Computed values

- Ga-Zn-O in the amorphous phase (Ga:Zn at. ratio 5:1), O atom (bonded to 3 Ga and 1 Zn at 1.86 to 2.23 Å), defect-free, melt-quenched sample 3: r2SCAN (remark: such values missed their lab check; a learned potential made the glass) oxygen-17 quadrupolar coupling C_Q 3.42 MHz, electric-field-gradient (EFG) asymmetry η 0.67
- 5-fold site of α-AlF3(01-12), ligand transfer F* + SiCl4 → Cl* + SiFCl3, which hands Cl to a top Al atom (originally bonded to 5 F; already with 1 Cl in place of as many F), lateral cell area of 1.92 nm²: rev-vdW-DF2//r2SCAN+rVV10 (remark: not checked against measurements) E_ads of the reactant prior to reaction (more negative = stronger binding) -0.53 eV
- rhombohedral LaAlO3, La vacancy, net magnetization 1 μB (q = -2), 0 μB (q = -3): HISS (remark: such values missed their lab check) effective mode energy in charge state -2, one-dimensional -2/-3 configuration coordinate 23 meV, Franck–Condon shift dFC in charge state -3, from the geometry of charge state -2 1.53 eV, Huang–Rhys factor in charge state -3, starting from the geometry of charge state -2 54, effective mode energy in charge state -3, one-dimensional -2/-3 configuration coordinate 24 meV, PL FWHM (0 K, electron capture, initial charge -2) 0.54 eV
- ZrO2:Ti (Pca2₁, Ti on 12.5% of cation sites), (001) film, equibiaxial strain 0%, one SQS realization (Zr28Ti4O64), lowest unconstrained path found for polarization switching in 32 f.u.: LDA (remark: not checked against measurements) energy barrier for polarization reversal 22.5 meV per formula unit
- amorphous In-Zn oxide (In:Zn = 1:3), H atom (of a hydroxyl; nearest O at 0.969 and 2.41 Å; its O has Zn at 2.03 Å (which has 4 O), Zn at 2.11 Å (3 O), Zn at 2.16 Å (4 O)) at interstitial H (charge -1; as a hydroxyl; nearest metals Zn at 2.4 Å, Zn at 2.4 Å, Zn at 2.7 Å, Zn at 2.8 Å and Zn at 2.9 Å): r2SCAN (remark: such values missed their lab check, which had only other elements; a learned potential made the glass; it may ionize in a larger cell; metals trap two of the electrons, and in HSE06 such forms are almost never as stable as charge +1; includes a lasting rearrangement of the glass) ²H NMR quadrupolar coupling parameter C_Q 0.297 MHz, electric-field-gradient (EFG) asymmetry η 0.05
- aqueous cleavage of the Sn-O bond of Sn(OH)3-OGa(OH)2(H2O) (a cluster model of an oxide of In, Ga, Zn or Sn, such as IGZO or ITO) by oxalic acid, 3 additional explicit water molecules, 1 M etchant, pathway in which the metal first binds the incoming group: r2SCAN-D4/SMD//B3LYP-D4 (remark: this method missed its lab check; rough, as its top isn't a saddle; the metal has fewer neighbors than in many solids, so may react far more easily than its film; the metal may hold too few waters; ωB97M-V's barriers on metals are below measured ones; forms with a further bridge, which can be much lower, were left out) log₁₀(k_TST/s⁻¹) per bond (25 °C, [etchant] = 1 M) 3.2
- Ru(0001) with 4.0 I per nm² on its terrace, etch step *RuI + *I → RuI2(g) (the Ru is an adatom, and takes I from the terrace), 1.01 nm² cell: r2SCAN+rVV10 r(Ru-I) at the TS, bond formed 3.09 Å, Ru–I separation at the saddle point (shortest of 3 bonds broken in the reaction) 2.71 Å, length of the longest of 3 scissile Ru-I bonds in the transition-state geometry 3.49 Å, lower bound on the magnitude of the transition-state imaginary frequency 41 1/cm
- HfZrO4 (space group Pc, no. 7), Rh at the Hf position, polar orthorhombic phase, Hf and Zr in alternate (001) planes, charge 0, spin 1/2, about C1 symmetry, nucleus: O with 1 Hf at 2.02 Å and 2 Zr at 2.02 to 2.13 Å, 2.81 Å from the atom with the most spin: PBEsol on HSE06 geometries (remark: the sign means little, as η is near 1) e²qQ/h for ¹⁷O 0.75 MHz
- gas-phase silylation MoH2(EtCp)2 + SiH4 → MoH2(EtCp)(SiH3) + EtCpH, EtCpH: 1-ethylcyclopentadiene: ωB97M-V//ωB97X-D3(BJ) (remark: not checked against measurements; an atom bridges the metal and another atom in the product) ΔH_rxn at 298 K 252.5 kJ/mol, reaction Gibbs energy ΔrG at 100 °C and 1 bar 222.5 kJ/mol, reaction Gibbs energy ΔrG at 200 °C and 1 bar 214.2 kJ/mol, reaction Gibbs energy ΔrG at 300 °C and 1 bar 205.8 kJ/mol, reaction Gibbs energy ΔrG at 400 °C and 1 bar 197.3 kJ/mol
- WS2, recoiling S atom, 2H polytype, bonded to 3 W, 150-atom cell at 0 K, at r2SCAN+rVV10's lattice, kicked along [-0.11 -0.89 1 -0.55], 104° from pointing at a bonded neighbour, on a line that passes 1.1 Å from the S atom 4.7 Å ahead, one trajectory after a recoil of 15.7 eV: r2SCAN (remark: not checked against measurements) highest potential energy of any trajectory frame, referenced to the ideal crystal 12.46 eV
- α-cristobalite SiO2(101) with 4.9 single silanols per nm², band of the O-H stretch of hydrogen-bonded OH bonded to Si (one mode per cell) at the reacting site before the step O-HfCl3* + HCOOH → O-HfCl2(O2CH)* + HCl (earlier: HfCl4 binds at O-H and loses Cl as HCl), 1.6 nm² cell: r2SCAN+rVV10 (remark: such values missed their lab check in r2SCAN+rVV10) harmonic vibrational wavenumber ν̃ 3634 1/cm, harmonic wavenumber after deuteration (H → D) 2647 1/cm
- W (space group Pm-3n, no. 223), Ir hopping between interstitial positions: RPBE on r2SCAN geometries (remark: the same calculation in r2SCAN missed its lab check) maximum saddle-point energy along the path, referenced to the guest atom on a substitutional site 7.51 eV
- aqueous cleavage of the Si-O bond of Si(CH=CH2)(CH3)2-OSiH3 (a cluster model of a silylated oxide or low-k film) by OH⁻, associative attack at 1 molar etchant, with 3 more water molecules included explicitly: PBE0-D3(BJ)/SMD//B3LYP-D4 (remark: this method missed its lab check) relative Gibbs energy of the pre-reactive complex (25 °C, separated reactants as zero) 35.2 kJ/mol, free energy of the Si–O bond-forming transition state TS1 relative to the isolated reactants at 25 °C 69.4 kJ/mol, G(adduct intermediate) − G(separated reactants) at 25 °C 64.8 kJ/mol, ΔG of TS2 vs. separated reactants (Si–O cleavage, 25 °C) 69.2 kJ/mol, Gibbs free energy of the product complex relative to the separated reactants at 25 °C -1.6 kJ/mol
- amorphous Ga2O3 (a-Ga2O3), Ga atom (bonded to 4 O; 3.85 Å from the defect) at interstitial H (charge -1; as a hydroxyl; nearest metals Ga at 2.4 Å, Ga at 2.4 Å, Ga at 2.6 Å, Ga at 2.6 Å and Ga at 2.6 Å): LAK on r2SCAN geometries (remark: such values missed their lab check; a learned potential made the glass; metals trap two of the electrons; includes a lasting rearrangement of the glass) ⁷¹Ga NMR quadrupolar coupling parameter C_Q -19.1 MHz
- HfCp(NMe2)3 adsorbed on bare GaAs(110), coverage 0.74 × 10¹⁴ cm⁻², molecular state: r2SCAN+rVV10 E_def,surf 0.42 eV, adsorbate deformation energy 0.97 eV, adsorbate-surface interaction energy E_int at the adsorbed geometry -2.78 eV, non-local van der Waals contribution to the adsorption energy -0.77 eV
- monoclinic HfO2 (space group P2_1/c, no. 14), Si at the Hf position next to W at the Hf position, charge -2, spin 1, about C1 symmetry, nucleus: W with 6 O at 2.02 to 2.24 Å, part of the defect and with the most spin: r2SCAN on HSE06 geometries (remark: transition-metal guests' couplings missed their lab check; may be spin-contaminated; the orbital term is left out, and may be large; the isotropic part lacks core polarization; in a test radical the isotropic part was over 25% off the all-electron value) dipolar hyperfine constant T(¹⁸³W) (A∥ = A_iso + 2T) 2.12 MHz
- inward migration of H at the Mo3Si(110) surface with Si termination, H coverage 10.3 nm⁻² (7 atoms/cell), the most weakly held atom hopping from its lowest-energy site in the top 2.15 Å to its lowest-energy site 2.15–4.3 Å down, the rest remaining on the surface, no tunneling: rev-vdW-DF2 + harmonic transition-state theory (remark: not checked against measurements) log10 k (k in s⁻¹) at 200 °C 4.8, log10 k (k in s⁻¹) at 300 °C 6.3, log10 k (k in s⁻¹) at 400 °C 7.3
- bare Si0.5Ge0.5(100), with buckled dimers (p(2×2)), C atom (in C8H13Pt; bonded to H and 2 C, and to Si of the surface) of reacted Pt(MeCp)Me3 (split into C8H13Pt (on Ge and Si) and CH3 (on Si)), coverage 0.82 per nm²: PBEsol ΔSCF on r2SCAN+rVV10 geometries (remark: its lab check passed, but had no case like this; one random arrangement of the alloy; other products may be lower) C 1s binding energy (referenced to the vacuum level of the adsorbate-free surface, calibrated to one measured line) 289.42 eV
- N-decorated V_S near the interface between amorphous HfO2 and monolayer WS2, z = 1.5 Å into the WS2 monolayer, with z = 0 at interface 1: HISS (remark: one site in one model; the same calculation in HSE06 missed its lab check) Fermi level at the 0/-1 charge-state crossover, relative to the monolayer WS2 VBM 0.61 eV
- orthorhombic Hf0.5Zr0.5O2 between TiN(111) electrodes with 5.6 more O per nm², interstitial N (1.4 Å outside the electrode's outer plane that the polarization points away from; nearest its centre are N at 0.0 Å, Ti at 2.0 Å and Ti at 2.1 Å) in a stack: PBEsol on r2SCAN geometries (remark: atoms' shifts narrowly missed their lab check; one small model of the interface; the oxide has a head-to-head domain wall; includes a wider rearrangement of the stack; atoms move off their sites) initial-state Ti 2p BE with the defect minus that without it, for one atom 2.0 Å from the defect center 0.09 eV, initial-state Ti 2p BE with the defect minus that without it, for one atom 2.1 Å from the defect center 0.00 eV, initial-state Zr 3d BE with the defect minus that without it, for one atom 2.2 Å from the defect center -0.46 eV, initial-state Ti 2p BE with the defect minus that without it, for one atom 2.3 Å from the defect center -0.37 eV, initial-state Zr 3d BE with the defect minus that without it, for one atom 2.4 Å from the defect center -0.58 eV, initial-state O 1s BE with the defect minus that without it, for one atom 2.5 Å from the defect center -1.50 eV
- Sn3 adsorbed on single-layer 1T-PtSe2, most stable flat-lying geometry: r2SCAN+rVV10 d_min(Sn-Sn) in the cluster 3.00 Å, min. distance to a surface selenium atom 2.66 Å, cluster net charge from Bader analysis 0.54 e, net Hirshfeld spin moment of the cluster 0.0 Bohr magnetons, E_adh (vs. isolated cluster at its as-adsorbed geometry, positive if bound) 2.04 eV
- SiHCl3 adsorbed on Si-terminated PtSi(011) (axes b < a < c) precovered with 3.8 CH3 per nm², simulation cell of 1.58 nm² in the surface plane: rev-vdW-DF2 (remark: this method missed its lab check on clean surfaces) adsorption energy (negative values indicate binding) -0.48 eV, coverage-induced change in adsorption energy from the clean surface (positive if weaker) -0.10 eV
- dissociation of adsorbed Al(CH3)3 into adsorbed Al(CH3)2 and CH3 on the Al/Ni-terminated NiAl(110) surface already bearing 5.3 CH3 per nm², simulation cell of 0.94 nm² in the surface plane: rev-vdW-DF2 (remark: this method puts whole depositions too far uphill) ΔEr (each adsorbed species calculated separately) -0.25 eV
- PtAl2 (space group Fm-3m, no. 225), Cd at the Pt position, element-rich limits at μi = μi(pure element) or where a vacancy formation energy reaches zero, other compounds neglected: RPBE on r2SCAN geometries (remark: not checked against measurements) dissolution energy of Cd from bulk Cd (Pt-rich) 3.23 eV, dissolution energy of Cd from bulk Cd (Al-rich) 0.59 eV
- Ni3Si (space group Pm-3m, no. 221), dissolved Mg, element-rich limits at μi = μi(pure element) or where a vacancy formation energy reaches zero, other compounds neglected: RPBE on r2SCAN geometries (remark: the same calculation in r2SCAN missed its lab check; this route is in doubt) Q (V_Ni mechanism, equilibrium, Ni-rich, from the most stable site) 3.20 eV, equilibrium activation energy for diffusion by the Ni vacancy mechanism, relative to its most stable site (Si-rich limit) 1.64 eV
- N_O with added H near the a-Al2O3/a-InGaZnO4 interface, a-InGaZnO4 side of interface 1, d = 2.5 Å: TASK (remark: one site in one model; a metastable level in HSE06; the glass itself may hold the carrier; the passivant doesn't stay bonded at the defect; includes a wider rearrangement of the stack; an unsure charge correction; the same calculation in HSE06 missed its lab check) +5/+4 trap level above the valence band edge of amorphous InGaZnO4 2.05 eV
- Ge at an interstitial site near the interface between HfO2/SiO2 and strained Si0.75Ge0.25(001) (in-plane lattice parameter of Si), 7.0 Å into the Si0.75Ge0.25 from interface 4, the lower (001) face of Si0.75Ge0.25 against SiO2, bonded to 2 Ge + 4 Si at charge +2, bonded to 3 Si at charge -2: HSE06 (remark: one site in one model; one charge is only metastable; not converged with the cell's size; this method missed its lab check) trap energy ET − EV for the -1/-2 transition, with respect to the Si0.75Ge0.25 valence band 1.13 eV, (-1/-2) charge transition level below the CBM of Si0.75Ge0.25 -0.21 eV, -1/-2 trap level above the valence band edge of amorphous HfO2 4.60 eV, (-1/-2) charge transition level below the CBM of amorphous HfO2 0.95 eV, -1/-2 trap level above the valence band edge of amorphous SiO2 5.17 eV, (-1/-2) charge transition level below the CBM of amorphous SiO2 2.30 eV
- As at the Cu/β-Si3N4 coincidence phase boundary, (111) plane of Cu against (0001) plane of β-Si3N4, lowest-energy interstitial position, area per solute 0.50 nm², commensurate at 9:1 surface cells, twist angle of 0°, in-plane strains of -0.3% and -0.3% in Si3N4: r2SCAN (remark: not checked against measurements; an idealized interface, with no sites tried inside the Si3N4) segregation energy relative to a substitutional site in bulk Cu (negative = favorable segregation) 0.61 eV
- gas-phase reaction SiCl3NH2 + NH3 → SiCl2(NH2)2 + HCl: PBE0-D3(BJ)//ωB97X-D3(BJ) ΔH_rxn at 298 K 16.7 kJ/mol
- first transition state in the aqueous cleavage of the Si-Si bond of SiF-Si at a corner of a ten-atom cage cut from silicon and capped with H, as on a (111) face (a cluster model of silicon) by HF2⁻ with NH4⁺, 3 further explicit waters, etchant at 1 mol/L, its parts already together, associative path; at this point: Si-F forms and H transfer: B3LYP-D4/C-PCM d(Si–Si) for the bond to the leaving group 2.399 Å, imag. freq. (abs. value) 97 1/cm, Si-F distance (forming bond) 2.311 Å, bond angle between the attacking and departing groups 177 degrees
- Fe(110) carrying one adatom, reaction FeCl2* + pyridine(g) → FeCl2(py)* (py = pyridine) at the added Fe atom (originally bonded to 4 Fe), lateral cell area of 1.44 nm²: r2SCAN+rVV10 (remark: not checked against measurements; a state may be metastable) reaction energy of the ligand's uptake -3.04 eV
- SiOCN (amorphous, 11 at% H, model formula Si40O40N18C10H14), reaction Si-N + HBr → Si-Br + H-N of one molecule with one Si-N bond, one selected typical bond of 1.74 Å, first shell of 3 O + 1 N around the attacked Si and 1 H + 2 Si around the departing N, where the angles to the bond are 107° and 139°: transition-state theory on r2SCAN+rVV10 (remark: not checked against measurements; the glass is a bond-switching model; may be several orders of magnitude too high; the attacked bond doesn't fully break; no tunnelling or back reaction) log10 rate coefficient (s⁻¹, molecule already at the bond, 25 °C) -25.3, log10 per-bond rate (s⁻¹, equilibrated with 1 bar of gas, 25 °C) -25.6